First-principles data

r2SCAN+rVV10 predicts that boron-doped HfO2 in the polar Pca2_1 phase, B on 6.25% of cation sites with compensating V_O on 1.56% of O sites (stress-free, one quasi-random Hf30B2O63 cell, uniform polarization reversal with oxygen crossing the cation planes, through Pbcm) (remark: not checked against measurements) has a ΔEsw (switching barrier) of 216.9 meV per formula unit, an energy of the switched state referenced to the as-built state, dopants staying on the same sites of 19.2 meV per formula unit and a spontaneous polarization Ps (half the switched charge along c) of 72.7 μC/cm².
LDA predicts that polar orthorhombic (Pca21) Hf0.5Zr0.5O2 with Sm on 6.25% of the cation sites and compensating vacancies on 1.56% of the O sites (stress-free, one quasi-random Hf15Zr15Sm2O63 cell, uniform polarization reversal with the polar and spacer layers swapping roles) (remark: not checked against measurements) has a ΔEsw (switching barrier) of 42.7 meV per formula unit, an energy of the switched state referenced to the as-built state, dopants staying on the same sites of 21.6 meV per formula unit and a spontaneous polarization Ps (half the switched charge along c) of 50.5 μC/cm².
PBEsol predicts that gallium-doped Hf0.5Zr0.5O2 in the polar Pca2_1 phase, Ga on 6.25% of cation sites with compensating V_O on 1.56% of O sites (stress-free, one quasi-random Hf15Zr15Ga2O63 cell, uniform polarization reversal with oxygen crossing the cation planes, through Pbcm) (remark: not checked against measurements) has a ΔEsw (switching barrier) of 140.1 meV per formula unit, an energy of the switched state referenced to the as-built state, dopants staying on the same sites of 6.5 meV per formula unit and a spontaneous polarization Ps (half the switched charge along c) of 70.6 μC/cm².
r2SCAN+rVV10 predicts that orthorhombic Pca2_1 Hf0.5Zr0.5O2 with Ga and Sc on 3.12% and 3.12% of the cation sites and compensating V_O on 1.56% of the O sites (stress-free, one quasi-random Hf15Zr15GaScO63 cell, uniform polarization reversal with the polar and spacer layers swapping roles) (remark: not checked against measurements; the band's highest image may be no saddle; another path to the same state is lower) has a ΔEsw (switching barrier) of 101.4 meV per formula unit.
r2SCAN gives Pca2₁ HfO2 with Ga on 12.5% and Nb on 12.5% of the cation sites (stress-free, one quasi-random Hf24Ga4Nb4O64 cell, lowest unconstrained path found for polarization reversal in 32 formula units) (remark: not checked against measurements; the saddle is unconfirmed) a ΔEsw (switching barrier) of 8.5 meV per formula unit.
r2SCAN+rVV10 gives Pca2₁ ZrO2 with Lu on 12.5% and Nb on 12.5% of the cation sites (stress-free, one quasi-random Zr24Lu4Nb4O64 cell, uniform polarization reversal through the tetragonal structure) (remark: not checked against measurements) a ΔEsw (switching barrier) of 32.7 meV per formula unit, an energy of the switched state referenced to the as-built state, dopants staying on the same sites of -1.3 meV per formula unit and a spontaneous polarization Ps (half the switched charge along c) of 53.6 μC/cm².
r2SCAN+rVV10 predicts that Pca2₁ ZrO2 with Sc on 3.12% and Ta on 3.12% of the cation sites (stress-free, one quasi-random Zr30ScTaO64 cell, uniform polarization reversal through the tetragonal structure) (remark: not checked against measurements) has a ΔEsw (switching barrier) of 43.0 meV per formula unit, an energy of the switched state referenced to the as-built state, dopants staying on the same sites of -0.2 meV per formula unit and a spontaneous polarization Ps (half the switched charge along c) of 53.7 μC/cm².
r2SCAN+rVV10 predicts that wurtzite AlN doped with 4.17% B on the cation sites ((0001) film at 0% biaxial strain, one quasi-random Al46B2N48 cell, lowest unconstrained path found for polarization reversal in 48 formula units) (remark: not checked against measurements) has a ΔEsw (switching barrier) of 87.7 meV per formula unit.
r2SCAN predicts that polar orthorhombic (Pca21) Hf0.5Zr0.5O2 with Ca on 6.25% of the cation sites and Nb on 12.5% of the cation sites (stress-free, one quasi-random Hf13Zr13Nb4Ca2O64 cell, uniform polarization reversal with the polar and spacer layers swapping roles) (remark: not checked against measurements) has a ΔEsw (switching barrier) of 47.8 meV per formula unit, an energy of the switched state referenced to the as-built state, dopants staying on the same sites of 5.2 meV per formula unit and a spontaneous polarization Ps (half the switched charge along c) of 51.5 μC/cm².
LDA predicts that polar orthorhombic HfO2 containing Sn on 6.25% of cation sites and uncompensated V_O on 3.12% of O sites (stress-free, one quasi-random Hf30Sn2O62 cell, uniform polarization reversal through the tetragonal structure) (remark: not checked against measurements; the tetragonal structure is distorted) has a ΔEsw (switching barrier) of 78.7 meV per formula unit, an energy of the switched state referenced to the as-built state, dopants staying on the same sites of 59.0 meV per formula unit and a spontaneous polarization Ps (half the switched charge along c) of 48.4 μC/cm².
LDA predicts that polar orthorhombic (Pca21) ZrO2 with Mo on 6.25% of the cation sites and compensating vacancies on 3.12% of the cation sites (stress-free, one quasi-random Zr29Mo2O64 cell, uniform polarization reversal through the tetragonal structure) (remark: not checked against measurements) has a ΔEsw (switching barrier) of 39.9 meV per formula unit, an energy of the switched state referenced to the as-built state, dopants staying on the same sites of 3.9 meV per formula unit and a spontaneous polarization Ps (half the switched charge along c) of 56.9 μC/cm².
r2SCAN+rVV10 predicts that HfO2:Si (Pca2₁, Si on 6.25% of cation sites) ((001) film at -2% biaxial strain, one quasi-random Hf30Si2O64 cell, uniform polarization reversal through the tetragonal structure) (remark: not checked against measurements; the tetragonal structure is distorted) has a ΔEsw (switching barrier) of 60.9 meV per formula unit, an energy of the switched state referenced to the as-built state, dopants staying on the same sites of 8.8 meV per formula unit and a spontaneous polarization Ps (half the switched charge along c) of 52.2 μC/cm².